La<sub>2</sub>YCuO<sub>5</sub> (P2<sub>1</sub>/m)
functional: r²SCAN
cell volume per atom: 16.1 A^3/atom

WGe (P4/nmm)
functional: r²SCAN
cell volume per atom: 15.2 A^3/atom

AlNb3O6 (R3m)
functional: r²SCAN
cell volume per atom: 11.9 A^3/atom

LaNdMn<sub>2</sub>As<sub>2</sub>Te<sub>2</sub> (P3m1)
functional: r²SCAN+rVV10
cell volume per atom: 28.7 A^3/atom

BeMoN2 (P63mc)
functional: r²SCAN
cell volume per atom: 8.8 A^3/atom

Ca<sub>2</sub>Fe<sub>3</sub>RhAs<sub>4</sub> (P4<sub>2</sub>/mcm)
functional: PBEsol
cell volume per atom: 16.2 A^3/atom

Mo2O3 (R-3c)
functional: r²SCAN+U
cell volume per atom: 12.0 A^3/atom

Co2GeO5 (C2/c)
functional: r²SCAN+U
cell volume per atom: 9.0 A^3/atom

ZnTi<sub>2</sub>GeS<sub>6</sub> (Cm)
functional: r²SCAN+rVV10
cell volume per atom: 19.7 A^3/atom

Sc<sub>3</sub>GaO<sub>4</sub> (R3)
functional: r²SCAN
cell volume per atom: 12.8 A^3/atom

CuC<sub>5</sub> (Cmcm)
functional: r²SCAN+rVV10
cell volume per atom: 9.8 A^3/atom

Rh4As3 (Pnma)
functional: r²SCAN
cell volume per atom: 15.5 A^3/atom

NiInAlO<sub>4</sub> (Imma)
functional: r²SCAN+U
cell volume per atom: 10.8 A^3/atom

Rb<sub>2</sub>Cr<sub>2</sub>Se<sub>2</sub>S (C2/m)
functional: r²SCAN+rVV10
cell volume per atom: 26.4 A^3/atom

NiSc<sub>3</sub>O<sub>6</sub> (Pa-3)
functional: r²SCAN+U
cell volume per atom: 11.4 A^3/atom

InAlNbTe5 (R3m)
functional: r²SCAN+rVV10
cell volume per atom: 30.2 A^3/atom

CaRuSb2Te6 (Pmn21)
functional: r²SCAN
cell volume per atom: 31.3 A^3/atom

Sr<sub>3</sub>LaWN<sub>5</sub> (P-1)
functional: r²SCAN
cell volume per atom: 17.8 A^3/atom

Pd<sub>10</sub>In<sub>7</sub> (Cm)
functional: r²SCAN
cell volume per atom: 17.4 A^3/atom

ZnIn<sub>2</sub>Sb<sub>2</sub>Te (P3m1)
functional: r²SCAN+rVV10
cell volume per atom: 32.6 A^3/atom

Rh<sub>2</sub>Si (Fm-3m)
functional: PBEsol
cell volume per atom: 14.3 A^3/atom

Zn<sub>3</sub>O (P222<sub>1</sub>)
functional: r²SCAN
cell volume per atom: 13.0 A^3/atom

Mo<sub>2</sub>Sb<sub>3</sub>P<sub>2</sub> (Pmm2)
functional: r²SCAN+rVV10
cell volume per atom: 21.1 A^3/atom

Mg<sub>5</sub>B<sub>2</sub> (Cmmm)
functional: r²SCAN
cell volume per atom: 16.7 A^3/atom